Simulation summary

crystal	symmetry	method	result
Ni2AuSn	Pmmn, orthorhombic	r²SCAN	imaginary part of the interband dielectric function at 0.5 eV 20; imaginary part of the interband dielectric function at 0.75 eV 9.1; imaginary part of the interband dielectric function at 1 eV 13; imaginary part of the interband dielectric function at 1.25 eV 13; imaginary part of the interband dielectric function at 1.5 eV 11; imaginary part of the interband dielectric function at 2 eV 11
C16H28Cl2N4PdS2	P-1, triclinic	r2SCAN+rVV10	electric field gradient Vzz at S -25.6 ×10²¹ V/m²; quadrupole asymmetry parameter for sulfur 0.64; magnitude of the S quadrupole coupling constant 43.0 MHz; highest zero-field quadrupole resonance frequency of the S nuclei 22.9 MHz; electric field gradient Vzz at Cl 18.1 ×10²¹ V/m²; quadrupole asymmetry parameter for chlorine 0.17
ZrMoO5	C2/c, monoclinic	r2SCAN shifted to the HSE06 gap	long-wavelength refractive index 1.98; optical permittivity ε_opt 3.92; n(589 nm) 2.04; long-wavelength birefringence 0.146; birefringence (λ = 589 nm) 0.165; constringence 23
Li4TiTe3O12	P2, monoclinic	r2SCAN shifted to the HSE06 gap	principal refractive index at 589 nm (axis close to the bc-plane normal) 2.03; refractive index n along [010] at λ = 589 nm 2.09; 589 nm refractive index for polarization 10° off the c-axis 2.15
AuGeSe	Pca2_1, orthorhombic	r²SCAN	Drude plasma energy ħΩ_p 3.33 eV; Fermi-surface rms average of vF 4.20 ×10⁵ m/s; resistivity–mean free path product (ρλ) 21.8 ×10⁻¹⁶ Ω m²; lowest free-carrier plasma energy 2.86 eV; max. plasma freq. 3.80 eV; ρλ along the most favorable axis 17.8 ×10⁻¹⁶ Ω m²
Pd14PtCu	Amm2	r²SCAN	Pd 4d PDOS at EF (states/eV/Pd atom) 1.15; Pt 5d PDOS at EF (states/eV/Pt atom) 1.38; Cu 3d PDOS at EF (states/eV/Cu atom) 0.33
PrRh3B2	P6/mmm	r²SCAN	ε1 at 633 nm -3.6; imaginary permittivity ε″ at 633 nm 17
Sc2CoPt	P4/mmm	r²SCAN	μ0M 0.13 T; electron spin polarisation at εF 53 %